formula & symmetry & system & functional & remark & result & measured \\
\hline
paraelectric antimony sulphoiodide & - & - & HSE06@PBE & - & theoretical band-gap energy 2.3 eV & optical gap 1.95 eV (paraelectric, 300 K, optical absorption edge) \\
monoclinic manganous chloride & C2/m & - & rev-vdW-DF2 & doubtful & conduction-band effective mass 2.26 m₀ & - \\
HfZrSi2O8 & Amm2 & - & MACE-MPA-0 (machine-learned potential) & - & V/N 12 Å³/atom & - \\
trigonal ordered Ge0.5SiSn0.5C & P3m1 & - & PET-OMAD-S (machine-learned potential) & - & bulk modulus B_0 121 GPa & - \\
tetragonal ordered Ga0.5Al0.5Sb & P-4m2 & - & PBEsol+D3(BJ) & - & V/N 28 Å³/atom & - \\
orthorhombic Ag3Al2Ni3 & Pmm2 & -1% biaxial strain in the (001) plane & DFT-PBE & - & distance from nickel to the furthest atom in its first coordination sphere 2.913 Å; strain perpendicular to the (001) plane 1.220 % & - \\
monoclinic Ga8NaZn & C2/m & - & PET-MAD-S 1.6 (machine-learned potential) & without LO-TO splitting & maximum zone-center phonon frequency (no LO-TO splitting) 246 cm-1 & - \\
Na4MgNi3F12 & Cmmm & - & PBE+U & - & formation energy -2.8 eV atom⁻¹ & - \\
Li6NbAsO8 & P2 & - & vdW-DF-C09 & doubtful & orientationally averaged effective hole mass (harmonic average) 1.811 m₀ & - \\
SnO2 & Pca21 & on the lattice of ZrO2 & HSE06@PBE & - & theoretical band-gap energy 3.1 eV & unstrained SnO2 (phase not stated): band gap 3.6 eV (bulk, approximate) \\
Ga5AlP5As & Cm & - & HSE06@PBE & - & theoretical band-gap energy 1.2 eV & - \\
cubic CGaW3 & Pm-3m & on the lattice of Mn3GaC & DFT-PBE & - & N(E) within ~0.2 eV of E_F 0.457 states/eV per atom & - \\
cubic SrHfO3 & Pm-3m & - & DFT (r2SCAN) & - & theoretical band-gap energy 4.3 eV & band gap 6.1 eV (cubic perovskite) \\
In2Si2O7 & C2/m & +3% biaxial strain in the (100) plane & HSE06@PBE & - & theoretical E_g (direct) 4.622 eV & - \\
tetragonal CoNiSi4 & P4/mmm & - & DFT-PBEsol & - & a 3.768 Å; c-axis lattice parameter 5.341 Å; crystal density 5.036 g/cm³; mean nearest-neighbour distance 2.301 Å; minimum distance from Co to its nearest neighbors 2.297 Å; distance from cobalt to the furthest atom in its first coordination sphere 2.297 Å & - \\
orthorhombic GeO4Ti & Cmmm & -1% biaxial strain in the (100) plane & DFT-PBE & doubtful & static ε_r 160 & - \\
Pt7Ni & P2/m & -1% biaxial strain in the (001) plane & DFT-PBEsol & - & N(E) within ~0.2 eV of E_F 1.655 states/eV per atom; electron spin polarization in an energy window around E_F -21.92 %; maximum local spin moment 0.756 μ_B; elastic strain energy 3.848 meV per atom; average in-plane stress (tensile positive) -4.472 GPa & - \\
trigonal ordered Sn0.25Si0.75 & P3m1 & -1.6% uniaxial strain along [11-20] & GFN1-xTB (tight binding) & - & elastic strain energy 1.852 meV per atom; uniaxial normal stress (compression negative) -1.559 GPa & - \\
ε-Ag3Sn & Pmmn & +3% biaxial strain in the (010) plane & PET-MAD-S 1.6 (machine-learned potential) & - & elastic strain energy 9.059 meV per atom; average in-plane stress (tensile positive) 2.528 GPa & - \\
tetragonal Cu2HfSb4Sr & P4mm & at 2 GPa & DFT-PBEsol & - & N(E) within ~0.2 eV of E_F 0.367 states/eV per atom & - \\
hexagonal ordered Si0.5Ge0.5 & P-6m2 & at 2 GPa & Tersoff (force field) & - & V/N 21 Å³/atom & - \\
monoclinic AlBr2P2Sb & P2/m & - & DFT-PBEsol & - & N(E) within ~0.2 eV of E_F 0.238 states/eV per atom & - \\
orthorhombic palladium disulfide & Pbca & +1.6% biaxial strain in the (010) plane, other dimensions held & optB88-vdW & - & N(E) within ~0.4 eV of E_F 0.193 states/eV per atom & - \\
HfNbC2 & Fmmm & - & DFT (r2SCAN) & doubtful: it includes the strain energy of another functional's geometry & total energy with respect to the Pmmn-ordered phase -2.694 meV per atom & - \\
ZnMgO2 & P4/nmm & - & DFT-PBE & - & crystal density 3.428 g/cm³; mean nearest-neighbour distance 2.061 Å; a 2.914 Å; average distance from the Zn site to its 5 nearest neighbors 2.106 Å & - \\
tetragonal CuKN2Ti & P-4m2 & -0.5% biaxial strain in the (001) plane & DFT-PBEsol & doubtful & conduction-band effective mass 0.45 m₀ & - \\
SSb2Te2 & - & ultrathin sheet, -2.4% biaxial strain in its plane & DFT-PBE & - & orientationally averaged effective hole mass (harmonic average) 0.737 m₀; elastic strain energy 5.323 meV per atom; average in-plane stress σ_2D (+ tensile, − compressive) -1.176 N/m & - \\
orthorhombic CN4SiTa4Zr4 & C222 & - & DFT (r2SCAN) & - & N(E) within ~0.4 eV of E_F 0.387 states/eV per atom & - \\
tetragonal HfO6SnSr2 & P4/mmm & at 10 GPa & DFT-PBEsol & - & relative change in volume ΔV/V_0 -5.173 % & - \\
trigonal Cd5S3Se3Zn & P3m1 & - & hybrid DFT (HSE06) & - & theoretical E_g (direct) 1.681 eV & - \\
WMo3O12 & Pm & +2.4% biaxial strain in the (001) plane, other dimensions held & rVV10 & - & elastic strain energy 11.73 meV per atom; average in-plane stress (tensile positive) 5.537 GPa & - \\
monoclinic CoGe3Pt3Si & Pm & on the lattice of CoNi3SiGe3 & AM05 & - & N(E) within ~0.2 eV of E_F 0.234 states/eV per atom & - \\